amorphous Sb11Te89 (at.%) by r²SCAN with HSE06's shift → computed optical band gap (Tauc) 0.659 eV
tetragonal zirconium silicate (ZrSiO4) (space group I41/amd, no. 141), pair made of fluorine substituting for oxygen and fluorine substituting for oxygen (F_O–F_O) by HSE → E_b (isolated defects minus complex) for E_F at the VBM -0.25 eV, E_b (isolated defects minus complex) for E_F at midgap -0.25 eV
orthorhombic VCoNiRh (space group Pmmm, no. 47) by r²SCAN + spin-orbit coupling → orbital magnetic moment of nickel with spins along the b axis 0.017 μ_B, orbital magnetic moment of rhodium with spins along the b axis 0.024 μ_B
HoHO (space group F-43m) by r²SCAN → percent of the area under the Raman spectrum due to the strongest band 53
tetragonal LaRuPtGa2 (space group P4/nmm, no. 129) by r²SCAN → electric field gradient V_zz at Pt -2.71 ×10²¹ V/m², asymmetry parameter of the electric field gradient at Pt 0.00
triclinic Mg2In6Sn (space group P-1, no. 2) by r²SCAN → formation energy relative to the convex hull 53 meV/atom
Ag2Ga2SeS3 (space group C2) by GW (G0W0@r²SCAN) → computed energy band gap 2.32 eV
orthorhombic Ba2AuZrS5 (space group Cmc21, no. 36) by r²SCAN+rVV10 → electric field gradient V_zz at Au -27.4 ×10²¹ V/m², asymmetry parameter of the electric field gradient at Au 0.60, absolute value of the nuclear quadrupole coupling constant of gold 363 MHz, highest Au NQR frequency 192 MHz
orthorhombic TaFeAl (space group Amm2, no. 38) by r²SCAN + spin-orbit coupling → magnetocrystalline anisotropy constant 0.63 MJ/m³, MCA energy 0.17 meV per magnetic atom, anisotropy field 6.0 T, dimensionless magnetic hardness (κ) 3.40, theoretical limit of the magnetic energy product (BH)_max 14 kJ/m³
monoclinic LaAg3Au (space group P21/m, no. 11) by r²SCAN → electric field gradient V_zz at Au -17.7 ×10²¹ V/m², asymmetry parameter of the electric field gradient at Au 0.02
amorphous Sb34Ge29Te37 by r²SCAN with HSE06's shift (remark: a learned potential made the glass; this method failed a lab check: Tauc gap, between like materials) → computed optical band gap (Tauc) 0.419 eV
monoclinic KH4C2PO6 (space group P21, no. 4) by r²SCAN → one-dimensional rms displacement of K atoms at 0 K 0.066 Å, one-dimensional rms displacement of H atoms at 0 K 0.132 Å, one-dimensional rms displacement of C atoms at 0 K 0.064 Å, one-dimensional rms displacement of P atoms at 0 K 0.048 Å, one-dimensional rms displacement of O atoms at 0 K 0.071 Å